First-principles data

| Formula | Symmetry | System | Method | Remark | Result | experiment |
|---|---|---|---|---|---|---|
| (11-20) ordered In0.5Al0.5P0.5As0.5 surface | R3m | 6.2-Å-thick slab | HSE06 | - | E_vac − E_VBM 5.69 eV | - |
| NiRu3Al4 | Im-3m | - | r2SCAN | doubtful | average DOS within approximately ±0.4 eV of the Fermi level 0.483 states/eV per atom | - |
| (100) TiNbO4 surface | Cmmm | 13.2-Å-thick slab | optB86b-vdW+U | - | average DOS within approximately ±0.2 eV of the Fermi level 0.396 states/eV per atom | - |
| FeCoPd | I4mm | (100) surface, 7.0 Å film | PBE | - | electron work function 4.33 eV | - |
| (110) tetragonal tungsten disilicide surface | I4/mmm | 13.6-Å-thick slab | PBE | - | theoretical bandgap 0.00 eV | WSi2 (hexagonal, P6222): band gap 0.4 eV (film, from temperature dependence of resistivity, resistivity versus temperature) |
| BiSbTe3 | P2_1/m | free-standing 2D crystal, 1 ML | HSEsol | - | E_vac − E_VBM 5.50 eV | - |
| TaW2ZrS8 | Pmm2 | - | r2SCAN+rVV10 | doubtful: it includes the strain energy of another functional's geometry | E_f -1.13 eV/atom | - |
| (110) ThSi2-type barium digermanide surface | - | 5.0-Å-thick slab | BLYP | - | electron work function 1.98 eV | - |